Computed values

A substitutional selenium impurity at the phosphorus site in Ni4Ca2PAs3 (P-4m2, no. 115) (1 in 4) was studied in r2SCAN, where its density of states within about 0.4 eV of the Fermi energy equals 0.555 states/eV per atom. AlRuMnTi (F-43m, no. 216) was studied in PBEsol, where its C12 equals 152.4 GPa, its C44 equals 113.2 GPa, its highest spin moment of any atom equals 2.022 Bohr magnetons, its Poisson's ratio (Voigt–Reuss–Hill average) equals 0.301, its polycrystalline longitudinal sound velocity equals 6.586 km s⁻¹ and its polycrystalline shear wave velocity equals 3.514 km s⁻¹. Within r2SCAN+D3(BJ)-ATM, a neutral rubidium vacancy in Rb2GeCl4Br2 (I4/mmm, no. 139) (36-atom cell, from the pure elements) (remark: doubtful: it includes the strain energy of another functional's geometry) is found to have an E_f of 5.72 eV. A (010)-oriented surface of Cd2Cs2SPo2 (C2/m, no. 12) (9.4 Å film) was studied in r2SCAN+rVV10, where its IP equals 4.77 eV. Within r2SCAN+rVV10, SnNiRhHf (F-43m, no. 216) is found to have a density of states within about 0.2 eV of the Fermi energy of 0.625 states/eV per atom and a Fermi-surface average of vF of 3.558 10⁵ m/s. A neutral Cd interstitial in CsCdZn3As3 (Pmm2) (32-atom cell) was studied in r2SCAN, where its maximum atomic displacement in the host lattice equals 0.211 Å. Within LDA, Zn4Cd6SeSTe8 (P1) (remark: doubtful: it includes the strain energy of another functional's geometry) is found to have a mixing energy relative to Zn2Cd3SeTe4 and Zn2Cd3STe4 in the Cm structure of 0.067 meV atom⁻¹. Within LDA, neutral interstitial scandium in Sc2Se3 (R-3, no. 148) (40-atom cell, Sc-rich) (remark: doubtful: it includes the strain energy of another functional's geometry) is found to have an E_f of -2.19 eV. Within PBEsol, a (110)-oriented surface of Ti2ZrHfN4 (P4mm, no. 99) (11.0 Å film) is found to have an E_surf of 1.43 J/m². Within PBEsol, a substitutional indium impurity at the copper site (site 1 of 2) in Cu3Sr2O5 (Cmmm, no. 65) (1 in 12) is found to have a substitutional energy of -0.80 eV. PdCuCo6 (Pmm2, no. 25) was studied in PBEsol, where its net magnetic moment μ equals 1.21 Bohr magnetons per atom. Within r2SCAN, Co4Pd (P-3m1) is found to have a C13 of 119.2 GPa, a C33 of 366.4 GPa, a C44 of 60.76 GPa, a highest spin moment of any atom of 2.024 Bohr magnetons, a Poisson's ratio (Voigt–Reuss–Hill average) of 0.326 and a polycrystalline longitudinal sound velocity of 5.750 km s⁻¹.